Within rev-vdW-DF2 with HSE06 band edges, an Au(i) center in monoclinic BiSbTe3 (space group P2/m, No. 10) (ordered alloy, chemical potentials referenced to the elemental phases) (remark: an unsure finite-size correction; a lower state may be missing; not checked against measurements) is found to have a formation energy with Fermi level in mid gap of 0.85 eV and a most stable charge with Fermi level in mid gap of 1 e.

A Ta(Zn) center in tetragonal zinc orthostannate (space group P4122, No. 91) (substitutional 4a site bonded to 6 O, mean bond length at the site 2.13 Å, atoms exchanged with the pure elemental phases) was studied in r2SCAN with HSE06 band edges (remark: a lower state may be missing; an unsure finite-size correction; not checked against measurements), where its formation energy with Fermi level in mid gap equals -4.93 eV and its most stable charge with Fermi level in mid gap equals 3 e.

A W(Ge) center in triclinic Ge4Se3S (space group P-1, No. 2) (ordered alloy, 2i site coordinated by 1 S and 2 Se, average bond length 2.53 Å, elemental reservoirs) was studied in rev-vdW-DF2 with HSE06 band edges (remark: not checked against measurements), where its formation energy with Fermi level in mid gap equals 2.45 eV and its most stable charge with Fermi level in mid gap equals 0.00 e.

Within HSE, a K(Hf) center in CdI2-type hafnium disulfide (μi = μi(pure element) for every species) (remark: a hybrid suits this metal reservoir poorly; not checked against measurements) is found to have a formation energy with Fermi level in mid gap of 6.53 eV, a most stable charge with Fermi level in mid gap of -1 e, a formation energy with Fermi level at valence band top (charge +1) of 5.98 eV and a formation energy with Fermi level at valence band top (charge -1) of 7.46 eV.

A Ni(Ga) center in cubic Ga3AlP4 (space group P-43m, No. 215) (ordered alloy, chemical potentials referenced to the elemental phases) was studied in rev-vdW-DF2 with HSE06 band edges (remark: not checked against measurements), where its formation energy with Fermi level in mid gap equals 1.59 eV and its most stable charge with Fermi level in mid gap equals -1 e.

Within r2SCAN with HSE06 band edges, a B(Al) center in cubic Ga7AlAs8 (space group F-43m, No. 216) (ordered alloy, chemical potentials referenced to the elemental phases) (remark: not checked against measurements) is found to have a formation energy with Fermi level in mid gap of 2.03 eV and a most stable charge with Fermi level in mid gap of 0.00 e.

A Ca(Ga) center in corundum-type gallium oxide (μi = μi(pure element) for every species) was studied in rev-vdW-DF2 with HSE06 band edges (remark: not checked against measurements), where its formation energy with Fermi level in mid gap equals -0.33 eV and its most stable charge with Fermi level in mid gap equals -1 e.

Within rev-vdW-DF2 with HSE06 band edges, a K(i) center in monoclinic boron carbide (space group Cm, No. 8) (μi = μi(pure element) for every species) (remark: a lower state may be missing; not checked against measurements) is found to have a formation energy with Fermi level in mid gap of 9.58 eV and a most stable charge with Fermi level in mid gap of 1 e.

Within HSE, an Au(Ga) center in gallium phosphide (μi = μi(pure element) for every species) (remark: not checked against measurements) is found to have a formation energy with Fermi level in mid gap of 2.26 eV, a most stable charge with Fermi level in mid gap of -1 e, a formation energy with Fermi level at valence band top (charge 0) of 2.79 eV, a formation energy with Fermi level at valence band top (charge -1) of 3.39 eV and a formation energy with Fermi level at valence band top (charge -2) of 4.53 eV.

Interstitial Ti in luzonite Ga3AlAs4 (space group P-43m) (an ordered alloy, with the pure elements as reservoirs) was studied in r2SCAN with HSE06 band edges (remark: a lower state may be missing; not checked against measurements), where its formation energy with Fermi level in mid gap equals 1.41 eV and its most stable charge with Fermi level in mid gap equals 1 e.

A K(i) center in zincblende cadmium sulfide (space group F-43m, No. 216) (μi = μi(pure element) for every species) was studied in rev-vdW-DF2 with HSE06 band edges (remark: a lower state may be missing; not checked against measurements), where its formation energy with Fermi level in mid gap equals -0.22 eV and its most stable charge with Fermi level in mid gap equals 1 e.

Within r2SCAN+rVV10 with HSE06 band edges, a Rh(As) center in monoclinic arsenic triselenide (space group C2/m, No. 12) (4i Wyckoff site, 6 Se neighbours, mean distance 2.68 Å, chemical potentials set to the elemental phases) (remark: not checked against measurements) is found to have a formation energy with Fermi level in mid gap of -1.09 eV and a most stable charge with Fermi level in mid gap of 0.00 e.

Within rev-vdW-DF2 with HSE06 band edges, a Li(i) center in rhombohedral antimony telluride (space group R-3m, No. 166) (μi = μi(pure element) for every species) (remark: an unsure finite-size correction; a lower state may be missing; not checked against measurements) is found to have a formation energy with Fermi level in mid gap of -0.98 eV and a most stable charge with Fermi level in mid gap of 1 e.

Pt on Ga's site in GaAl7N8 (space group Cm) (an ordered alloy, with the pure elements as reservoirs) was studied in HSE (remark: a hybrid suits this metal reservoir poorly; not checked against measurements), where its formation energy with Fermi level in mid gap equals 5.79 eV, its most stable charge with Fermi level in mid gap equals 0.00 e, its formation energy with Fermi level at valence band top (charge +2) equals 3.72 eV, its formation energy with Fermi level at valence band top (charge +1) equals 4.27 eV, its formation energy with Fermi level at valence band top (charge 0) equals 5.79 eV and its formation energy with Fermi level at valence band top (charge -1) equals 8.60 eV.

A C(Se) center in triclinic Ge4SeS3 (space group P-1, No. 2) (ordered alloy, chemical potentials referenced to the elemental phases) was studied in r2SCAN+rVV10 with HSE06 band edges (remark: not checked against measurements), where its formation energy with Fermi level in mid gap equals 3.10 eV and its most stable charge with Fermi level in mid gap equals -2 e.

Within r2SCAN with HSE06 band edges, a Pb(Ti) center in cubic strontium titanate (space group Pm-3m, No. 221) (μi = μi(pure element) for every species) (remark: not checked against measurements) is found to have a formation energy with Fermi level in mid gap of 8.52 eV and a most stable charge with Fermi level in mid gap of 0.00 e.

Within r2SCAN with HSE06 band edges, interstitial W in cubic La2O3 (space group Ia-3) (with the pure elements as reservoirs) (remark: a lower state may be missing; not checked against measurements) is found to have a formation energy with Fermi level in mid gap of 2.65 eV and a most stable charge with Fermi level in mid gap of 3 e.